Formula  Space group  Theory  Remark  Result
ordered HfPtSe3.5Te0.5  P3m1  rVV10  -  formation energy -0.79 eV/atom
CoIr2Ba  R3m  MVS  -  density of states within about 0.2 eV of the Fermi level 0.546 states/eV per atom; mean Fermi velocity 4.745 10⁵ m/s; spin polarisation near the Fermi level -45.06 %; largest spin moment on one atom 1.939 μB
HfNa2Br6  C2/m  DFT-r2SCAN  -  mean distance from the Na site to its 5 nearest neighbours 2.998 Å
Sn2CoFeSi2  C2  WC  doubtful: it includes the strain energy of another functional's geometry  energy of mixing from FeCoSn4 and FeCoSi4 in the I422 structure 141.0 meV/atom